Calculated properties

Calculations on the aqueous cleavage of the Si-O bond of Si(OH)3-OPO(OH)2 (a cluster model of phosphosilicate glass) by HF with H3PO4 (1 M pre-complexed etchant, +3 explicit H2O, associative route) with LC-ωPBE-D3(BJ)/SMD//B3LYP-D4 (remark: this method missed its lab check; the change with temperature is unreliable) yield a log10 of the Eyring rate per bond in s⁻¹ (80 °C, 1 mol/L of preassociated etchant) of 5.9 and a log10 of the Eyring rate per bond in s⁻¹ (160 °C, 1 mol/L of preassociated etchant) of 4.8.
With transition-state theory on PBEsol, we obtain for the W adatom on single-layer 1T-HfSe2 (remark: the same calculation in r2SCAN+rVV10 missed its lab check on barriers; the prefactor is assumed, and may be tenfold off) a rate per path of hopping in the easiest direction (25 °C) of 9.9e-06 s⁻¹, a rate per path of hopping in the easiest direction (100 °C) of 0.047 s⁻¹, a rate per path of hopping in the easiest direction (250 °C) of 780 s⁻¹ and a rate per path of hopping in the easiest direction (400 °C) of 180000 s⁻¹.
With HSE06 on r2SCAN geometries, we obtain for cleavage along a (10-10) plane decorated with Ni interstitials in aluminum nitride [P6_3mc, No. 186] (wurtzite, 1.62 Ni atoms/nm² (1 per 4 primitive surface cells), charge-neutral supercell, cleaved across an interlayer spacing of 1.79 Å, both faces terminated by Al and N) (remark: not checked against measurements; may depend on the slab's thickness) a change in the relaxed work of separation per Ni atom (its segregation energy from the crystal to the new surface, negative if it embrittles) of -3.37 eV, a relative change in the relaxed work of separation (from the pure crystal's) of -18.7 % and a relaxed work of separation (both faces together) of 3.80 J/m².
With optB88-vdW//rev-vdW-DF2, we obtain for atomic Cl adsorbed on Si-terminated CoSi2(111) precovered with 3.4 (EtCp) per nm² (cell cross-section 1.49 nm^2) (remark: the same calculation in rev-vdW-DF2 missed its lab check on clean surfaces; the layer rearranges into a lower form than its reference) an adsorption energy (negative if bound) of -2.94 eV.
With DD-PBE0 on HSE06 geometries, we obtain for the N_P–O_P complex in zinc-blende gallium phosphide (charge 0, spin 1/2, about Cs symmetry, nucleus: P with 4 Ga at 2.36 Å, 6.02 Å from the atom with the most spin, mean of 2 alike) a net spin on the atom (in its Voronoi cell) of 0.015 electrons.
Calculations on an In atom (with a share of the trapped electrons; neighbours O at 2.20, 2.27, 2.37 and 2.40 Å; nearest metal Ga at 3.19 Å; 1.95 Å from the defect) at an O vacancy (charge 0; the missing O was bonded to 2 In and 2 Ga; nearest metals In at 2.0 Å, Ga at 2.0 Å, Ga at 2.4 Å, In at 2.9 Å and In at 3.4 Å) in amorphous InGaO_x (In/Ga = 1/1) with r2SCAN ΔSCF (remark: not checked against measurements; a learned potential made the glass) yield a core-level In 3d binding-energy shift (relative to its element's mean in the defect-free film) of -0.54 eV.
With rev-vdW-DF2//r2SCAN+rVV10, we obtain for the etch step (*Ge)(*GeH)2Ge(OH) + HF(g) → (*Ge)(*GeH)GeF(OH) + *GeH2 (HF breaking the Ge-Ge chain bond) on Ge(110) surface with each topmost Ge atom bonded to one H atom (supercell cross-section 1.36 nm²) (remark: r2SCAN+rVV10 missed its lab check on barriers) an activation barrier (from the adsorbed state) of 2.00 eV, a transition-state energy (relative to the separated reactants) of 1.48 eV and a reverse barrier of 0.95 eV.
Calculations on diffusion of the N vacancy along the Σ7 (21-30) twin boundary in WC-type TaN with GGA-PBEsol (remark: not checked against measurements) yield a migration barrier (along [0001]) of 3.33 eV, a migration barrier (along [4-510]) of 4.18 eV, a migration barrier in the easiest direction minus the bulk's of -0.57 eV and a migration barrier in the easiest direction minus the bulk's, plus the segregation energy of -3.38 eV.
With r2SCAN+rVV10, we obtain for a polar Pca2_1 Hf0.5Zr0.5O2(001) slab between the (110) faces of two tungsten electrodes shorted together (8-cation-plane ordered-alloy film, bcc W electrodes strained to the film's in-plane lattice, abrupt monodomain model, P referenced to cubic fluorite, top electrode's interfacial plane replaced by Pt, polarization directed away from the top interface) (remark: not checked against measurements) a mean out-of-plane polar cation-anion offset in the bulk of 0.29 Å.
With HSE06-D3//r2SCAN+rVV10, we obtain for SiH2(NEt2)2 adsorbed on Si(100)-(2×1), with one NH2 and one H on each dimer, and every NH2 on the same side of the row (coverage 0.42 per nm², intact) (remark: not checked against measurements) an adsorption energy (negative if bound) of -0.76 eV.
Calculations on interstitial Li in Ti2CN [I41/amd] (an ordered alloy) with optB86b-vdW on r2SCAN geometries (remark: not checked against measurements) yield a solution energy (against bulk Li) of 3.97 eV.
With HISS, we obtain for an O vacancy with added NH near the interface of HfO2/SiO2 on Si(001) (model 2) (0.0 Å below the upper SiO2/Si(001) interface (interface 1), in the Si) (remark: one site in one model; not checked against measurements) a binding energy (positive if bound) relative to a free NH radical (charge 0 before and after) of 5.70 eV, a binding energy (positive if bound) relative to a free NH radical (Fermi level at the VBM of Si) of 5.70 eV, a binding energy (positive if bound) relative to a free NH radical (Fermi level at mid-gap of Si) of 5.70 eV and a binding energy (positive if bound) relative to a free NH radical (Fermi level at the CBM of Si) of 5.70 eV.
With RPBE//rev-vdW-DF2, we obtain for SiHF3* dissociation to SiF3* + H* at the (111) surface of platinum (remark: the path may rise further; it probably has a faster way to split; only an estimate, as no saddle converged; the reactant is unbound in this method, so this means little) an activation barrier from the adsorbed reactant of 0.61 eV.
Calculations on polar orthorhombic (Pca21) Hf0.5Zr0.5O2 with Zn on 3.12% of the cation sites and compensating vacancies on 1.56% of the O sites ((111) film at 0% biaxial strain, one quasi-random Zr16Hf15ZnO63 cell, uniform polarization reversal with oxygen crossing the cation planes, through Pbcm) with r2SCAN+rVV10 yield a mean travel of the anions relative to the cations of 0.706 Å and an effective charge of an anion over its travel of -2.01 e.
With r2SCAN+rVV10 with HSE06 band edges, we obtain for interstitial Ni in γ-InSe [R3m] (remark: a lower state may be missing; such peaks were too low in GaN) an emission peak if radiative (electron capture at charge +1) of 0.68 eV.
Calculations on argon interstitial migration in wurtzite beryllium oxide (path: the lowest for long-range travel, charge 0) with HSE06 (remark: a rival form or path lies close; not checked against measurements) yield a migration volume (positive if pressure raises the barrier) of -0.7 Å³, a slope of the migration barrier with tensile biaxial strain in the (001) plane of -278 meV/%, a slope of the migration barrier with tensile strain under uniaxial stress along [100] (minimum over orientations) of -159 meV/% and a slope of the migration barrier with tensile strain under uniaxial stress along [100] (maximum over orientations) of 5 meV/%.
Calculations on the band of the bend of OH bonded to two Hf and Mo (the higher in wavenumber of 2 such; one mode per cell) at the reacting site after the step N-H* + MoO2Cl2 → N-MoO2Cl* + HCl on aminated monoclinic-phase HfO2(001) surface with 3.8 nm⁻² bridging NH2 plus 3.8 nm⁻² bridging OH (supercell cross-section 1.1 nm²) with GGA-PBEsol (remark: not checked against measurements; the product may have lower forms; rough, from few k-points) yield an infrared intensity (per cell, summed over both in-plane directions) of 460 km/mol.
Calculations on a surface O atom (bonded to 2 La, and to Zr of the adsorbate; 0.2 Å below the adsorbate-free surface's top heavy atom) beside the adsorbed product of the step O-H* + Zr(NEtMe)4 → O-Zr(NEtMe)3* + HNEtMe on hydroxylated hexagonal La2O3(0001), with 10.0 OH per nm² (coverage 0.83 per nm²) with HSE06 ΔSCF on r2SCAN+rVV10 geometries (remark: its lab check passed, but had no case like this; one of several forms of this termination; the surface is metastable, as it has a lower form; the substrate's O line converged slowly; the product may have lower forms; a little less sure, as it converged slowly) yield a core-level O 1s binding-energy shift (relative to the substrate's own line) of 0.65 eV.
Calculations on near-surface diffusion of atomic B into the W(110) slab (B areal density 1.8 nm⁻², initial state: most stable surface site, final state: most stable subsurface site no deeper than 2.15 Å) with BEEF-vdW + harmonic transition-state theory on rescaled rev-vdW-DF2 geometries and vibrations (remark: not checked against measurements; a lower route may have been missed) yield a log10 of the rate constant in s⁻¹ (200 °C) of -15.4, a log10 of the rate constant in s⁻¹ (300 °C) of -10.5 and a log10 of the rate constant in s⁻¹ (400 °C) of -7.0.
With PBEsol ΔSCF on r2SCAN+rVV10 geometries, we obtain for a C atom (in C9H22O4V; bonded to 3 H and C; one of 6 alike) of the adsorbed product of the step O-H* + VO(OiPr)3 → O-V(OH)(OiPr)3* on SiO2(101) (α-cristobalite, single SiOH: 4.9 nm⁻²) (surface coverage 0.61 nm⁻²) (remark: not checked against measurements; the product may have lower forms) a core-level C 1s binding-energy shift (relative to C bonded to 3 H and C in gaseous VO(OiPr)3) of 0.00 eV.
Calculations on the surface reaction O3_ads → O2_ads + O_ads on Rh(111) with 9.9 × 10¹⁴ cm⁻² of preadsorbed O (cell cross-section 1.01 nm^2) with harmonic transition-state theory on r2SCAN+rVV10//rev-vdW-DF2 (remark: the same calculation in rev-vdW-DF2 missed its lab check on clean surfaces' barriers; the layer rearranges into a higher form than its reference, and a lower one may exist; the saddle has no imaginary mode on a rigid slab; the search may have missed a lower arrangement of the layer; the slab's lower magnetic state isn't used) yield a log10 of the backward rate constant in s⁻¹ (300 °C, per site at unit coverages) of -5.8.
With rev-vdW-DF2, we obtain for the reaction SiH2I2* → SiHI2* + H* on Si-terminated PtSi(011) (axes b < a < c) precovered with 17.7 Pt per nm² (cell cross-section 1.58 nm^2) (remark: this method missed its lab check on clean surfaces' barriers; an adsorbed state may be short-lived; it may split as it lands; the saddle is mainly another motion than the bond's breaking) an activation barrier from the adsorbed reactant of 0.02 eV.
Calculations on the etch step *GaCl + HF(g) → *GaCl-F + H (on 1 N) (HF splitting its H-F bond) on GaN(0001), with three Cl for every four top Ga atoms (at a site where one Ga atom starts bonded to N at 1.94, N at 1.95, N at 1.97, Cl at 2.17 Å, 1.05 nm² cell) with HSE06-D3(BJ)//r2SCAN+rVV10 (remark: not checked against measurements; the polar slab has an unscreened field) yield an adsorption energy before reaction (negative if bound) of -0.39 eV and a reaction energy (from the separated reactants to the product) of 0.54 eV.
With HSE06, we obtain for substitutional carbon on the oxygen site with additional hydrogen in the vicinity of the amorphous Al2O3/bixbyite In2O3(001) interface (within non-crystalline Al2O3, 0.4 Å from interface no. 1) (remark: one site in one model) a net spin moment (charge state 0) of 1 μB and a largest Hirshfeld spin of one atom, on C (charge state 0) of 0.60 μB.
Calculations on a Pt_Zr center in monoclinic zirconia (overall spin moment 0 μB when the defect charge is -2, 1 μB when it is -3) with HISS (remark: one charge is never the lowest (negative U); from an extrapolated curve; such values missed their lab check) yield a relaxation energy (charge -3, from the geometry of charge -2) of 1.42 eV and a Huang Rhys factor (charge -3, from the geometry of charge -2) of 32.
Calculations on interstitial Sn in amorphous ZrO2 (charge state +1, ground-state site in each structural model, averaged over models) with r²SCAN (remark: a learned potential made the glass; charge or spin leaves the guest in some cells) yield a Bader charge of Sn of 1.24 e and a net spin moment of 1 μB.
Calculations on the gas-phase protolysis PtH(MeCp)(CH3)2 + H2 → PtH2(MeCp)(CH3) + CH4 with ωB97X-D3(BJ) yield a Pt-H distance (new bond in the first product) of 1.55 Å, a Pt-H Mayer bond order (new bond in the first product) of 0.87, a Hirshfeld charge on the Pt in the first product of 0.34 e, a H-C distance (new bond in the second product) of 1.10 Å and a H-C Mayer bond order (new bond in the second product) of 1.00.
Calculations on a Ge dangling bond (backed by three Ge) near the interface of SiO2 on Ge(001) (0.7 Å into the Ge from interface 1, total charge 0, reaction: Ge• + NH3 → Ge-NH2 + H) with r²SCAN (remark: one path at one site in one model; the released atom ends up bonded, not free; the bonds that change differ from those named; the end differs between HSE06 and r2SCAN; not checked against measurements) yield an energy of the final state relative to the neutral dangling bond alone and NH3 in the gas of 0.72 eV.
With PBEsol on HSE06 geometries, we obtain for the F_O–La_Zr complex in zircon (ZrSiO4) (charge +1, spin 1/2, about C1 symmetry, nucleus: O with 1 Si at 1.60 Å, 1 Zr at 2.14 Å and 1 La at 2.45 Å, 2.43 Å from the atom with the most spin) (remark: the defect's images may have set the spin's place) an isotropic ¹⁷O hyperfine coupling a of -2.69 MHz, an axial ¹⁷O hyperfine coupling b (A∥ = a + 2b) of -16.5 MHz, a quadrupole coupling eQVzz/h of ¹⁷O of 3.32 MHz and a net spin on the atom (in its Voronoi cell) of 0.099 electrons.
With HSE06, we obtain for an O vacancy with added H near the interface of orthorhombic Hf0.5Zr0.5O2(100) on amorphous SiO2 (0.3 Å from interface 2, on the orthorhombic Hf0.5Zr0.5O2 side) (remark: one site in one model; the defect moves or rebonds away from this site; the passivant doesn't stay bonded at the defect; a nearby site is lower; a lower state of another sort isn't counted; includes a wider rearrangement of the stack; its depth differs with its charge; not checked against measurements) a passivation reaction energy (negative if exothermic) exchanging atoms with H2 molecules (Fermi level at mid-gap of orthorhombic Hf0.5Zr0.5O2) of 0.25 eV.
Calculations on the elementary step *MoF6 + *Si(CH3)3 → *MoF5 + *SiF(CH3)3 on the Mo(110) surface with rev-vdW-DF2 (remark: this method missed its lab check; an adsorbed state has a lower form, perhaps behind a barrier; a lower minimum lies just before the saddle; only an estimate, as no saddle converged; further bonds break past the saddle) yield an activation barrier from the separately adsorbed reactants of 0.19 eV.
With TASK on r2SCAN geometries, we obtain for MgZnO2 (Pmc21) with H on 1.56% of the O sites (6.6×10²⁰ cm⁻³) (ordered alloy, periodic array of neutral dopants, site beside 2 Mg and 2 Zn, at the undoped r2SCAN lattice, site symmetry m, no spin-orbit coupling) (remark: the same calculation in HSE06 missed its lab check; another form is close in energy, and other methods may prefer it) an optical effective mass along a (undoped host with as many electrons in rigid bands) of 0.446 m_e, an optical effective mass along b (undoped host with as many electrons in rigid bands) of 0.473 m_e and an optical effective mass along c (undoped host with as many electrons in rigid bands) of 0.458 m_e.